First-principles data

1. Au2GaSb (space group No. 122), (110) facet, 6.4 Å slab: rMS-RPBEl electronic DOS in a window of about ±0.2 eV centered on the Fermi energy 0.355 states/eV per atom